Computed values

crystal & space group & method & remark & volume [Å³/atom] \\
\hline
monoclinic Au$_{6}$Cu$_{5}$In & P2/m, monoclinic & PBEsol & - & 15.0 \\
monoclinic In$_{2}$Al$_{4}$P$_{3}$As$_{3}$ & Cm, monoclinic & PBEsol & - & 23.2 \\
TiMo8 & I4/mmm & PET-OMat-S (machine-learned potential) & - & 15.8 \\
MnAsSeS3 & P-1 & r2SCAN+rVV10 & - & 20.1 \\
VCr2CoRh4 & I4/mmm & PBEsol & doubtful & 12.5 \\
Sc2Co4MgZn & Amm2 & MACE-MPA-0 (machine-learned potential) & - & 14.0 \\
monoclinic AuPd$_{4}$Sn & Pm, monoclinic & PBEsol & - & 15.8 \\
tetragonal Ta$_{5}$W$_{4}$Al & P4/mmm, tetragonal & PBEsol & - & 16.5 \\